WC predicts that the (110) surface of Ta3MoSi2 (Fmm2) (8.7 Å film) has a N(E) within ~0.2 eV of EF of 0.704 states/eV per atom.

mBEEF predicts that the (11-20) surface of SrIrZnSn (R3m) (8.8 Å film) has an electron work function of 3.86 eV.